Compound	Case	Theory	Remark	Result
cleavage of the Zr–O bond by aqueous HF2⁻ in the ZrF3-OZr(OH)3 cluster model of ZrO2	1 M etchant, 3 more waters treated explicitly, bond from the metal to the incoming group forms first	ωB97M-V/SMD//B3LYP-D4	this method missed its lab check; includes the metal's uptake of water; the metal may hold too few waters; forms with a further bridge, which can be much lower, were left out	ΔG of TS2 relative to the separated reactants (Zr–F formation and Zr–O cleavage, 25 °C) -107.9 kJ/mol
gas-phase oxidative addition Ru(tmm)(CO)2 + H2S → RuH(tmm)(SH)(CO)2	tmm: trimethylenemethane	transition-state theory with Eckart tunneling on ωB97M-V//ωB97X-D3(BJ)	this method missed its lab check on rates; needs a change of spin, so may be far slower; may be far slower at low pressure; a path in another spin may be far faster	log10(k_∞/cm³ molecule⁻¹ s⁻¹) at 100 °C on the triplet surface -30.9; log10(k_∞/cm³ molecule⁻¹ s⁻¹) at 200 °C on the triplet surface -27.0; log10(k_∞/cm³ molecule⁻¹ s⁻¹) at 300 °C on the triplet surface -24.4; log10(k_∞/cm³ molecule⁻¹ s⁻¹) at 400 °C on the triplet surface -22.5
a-In–Ga–Zn–O with cation ratio In:Ga:Zn = 2:1:1	Zn atom (neighbours O at 1.94, 2.05, 2.16 and 2.19 Å; H at 1.66 Å; nearest metal In at 3.09 Å; 1.66 Å from the defect) at an O vacancy holding one H (charge -1; as H on metal; the missing O was bonded to 1 In, 1 Ga and 1 Zn; nearest metals Ga at 1.5 Å, In at 1.8 Å, Zn at 2.1 Å, In at 3.6 Å and In at 3.6 Å)	DFT (r2SCAN)	not checked against measurements; a learned potential made the glass; it may ionize in a larger cell; metals trap two of the electrons, and in HSE06 such forms are almost never as stable as charge +1; without the cell's charged background, about 0.2 eV higher per unit of positive charge; with the core hole its sign may differ	initial-state zinc 1s core-electron binding energy minus its mean value in the film without defects 0.23 eV; initial-state Zn 1s core-level binding energy shift relative to the same atom in the defect-free structure 0.52 eV
first transition state (TS1) for NH2O⁻ attack on GeH2(OH)-SiH3 (a cluster representing SiGe) leading to Ge–Si bond rupture in water	3 further explicit waters, etchant at 1 mol/L, associative path; at this point: Ge-O forms and H transfer	B3LYP-D4/C-PCM	-	Ge–Si distance to the leaving group 2.377 Å; imag. freq. (abs. value) 673 cm-1; bond-forming Ge–O distance 2.468 Å; bond angle between the attacking and departing groups 77 degrees
gallium mononitride	pair made of a substitutional silicon impurity at the gallium site and a substitutional zinc impurity at the gallium site, q = 0, point group C1	HSE06 at r2SCAN's lattice	-	mean separation of the defect's silicon atom from 4 neighbouring nitrogen atoms 1.778 Å
a-InZnO (In:Zn = 1:2)	Zn atom (bonded to 4 O at 1.87 to 2.09 Å), pristine structure from quench run 6	HSE06 on r2SCAN geometries	such values missed their lab check; a learned potential made the glass	⁶⁷Zn quadrupole coupling constant (C_Q) 27.3 MHz
cubic scandium sesquioxide	pair made of a substitutional zirconium impurity at the scandium site and an oxygen vacancy defect, lowest formation energy configuration for each q	hybrid DFT (HSE06)	its two charges lie on unlike sites or axes; not checked against measurements	transition level ε(+/0) measured from the VBM 4.88 eV; pressure coefficient of ε(+1/0) − E_V 2 meV/GPa; ∂(E_CBM − ε(+1/0))/∂P 6 meV/GPa
α-cristobalite SiO2(101) with an F coverage of 4.9 nm⁻²	etch step (*O)SiF3 + Cl(g) → *O• + SiClF3(g) (Cl• breaking the last Si-O back bond, from the Si side; once the site has reacted with 2 HF), cell area 1.63 nm²	transition-state theory on rev-vdW-DF2//r2SCAN+rVV10	r2SCAN+rVV10 missed its lab check on barriers; semilocal DFT tends to lower or remove radicals' barriers; the products lie above the transition state	log10 of the first-order rate constant in s⁻¹ for reaction of the adsorbed reactant at 25 °C -7.8; log10 of the first-order rate constant in s⁻¹ for reaction of the adsorbed reactant at 250 °C 1.1; log10 of the first-order rate constant in s⁻¹ for reaction of the adsorbed reactant at 600 °C 5.8
BAs (F-43m) with Be replacing 1.56% of the B atoms (5.7×10²⁰ cm⁻³)	host at its undoped r2SCAN lattice constants, with an ordered array of neutral impurities	DFT (r2SCAN)	not checked against measurements	direction-averaged linear strain of the lattice at zero stress 0.103 %; (Δa/a)/N_dopant 1.80 Å3; calculated bandgap shift caused solely by the dopants' lattice strain 0.003 eV
reaction Ni(dmap)2(g) + Si2H6(g) → NiSi2(s) + Hdmap(g) + CH3N(CH3)CH2C(CH3)O(g) + 3 H2(g)	Hdmap: 1-dimethylamino-2-propanol, dmap: 1-dimethylamino-2-propoxide	optB88-vdW//rev-vdW-DF2	this method missed its lab check, putting depositions too far uphill	electronic contribution to the reaction energy -0.98 eV; Gibbs reaction energy at 200 °C, all gases at 1 bar each -3.24 eV; Gibbs reaction energy at 300 °C, all gases at 1 bar each -3.66 eV; Gibbs reaction energy at 400 °C, all gases at 1 bar each -4.09 eV
a single Pt adatom on W(110) under 3% of biaxial compression	-	r2SCAN+rVV10	-	closest W separation at the diffusion saddle point (lowest-barrier hop) 2.47 Å; adatom z coordinate at the saddle point of the easiest hop, with the clean surface's topmost atom at z = 0 2.06 Å; Bader charge in the transition state (TS) of the easiest hop -0.72 e; abs(m_s) of the adatom from Hirshfeld partitioning, saddle point of the lowest-barrier hop 0.00 μ_B
a-InZnO (In:Zn = 1:3)	Zn atom (neighbours O at 1.93, 1.99 and 1.99 Å; H at 1.66 Å; nearest metal Zn at 2.82 Å; 1.66 Å from the defect) at an O vacancy holding one H (charge -1; as H on metal; the missing O was bonded to 1 In and 3 Zn; nearest metals In at 1.5 Å, Zn at 1.8 Å, Zn at 1.9 Å, Zn at 2.2 Å and In at 3.3 Å)	HSE06 on r2SCAN geometries	such values missed their lab check; a learned potential made the glass; it may ionize in a larger cell; metals trap two of the electrons, and in HSE06 such forms are almost never as stable as charge +1; the sign means little, as η is near 1	⁶⁷Zn quadrupole coupling constant (C_Q) -19.9 MHz; electric-field-gradient (EFG) asymmetry η 0.89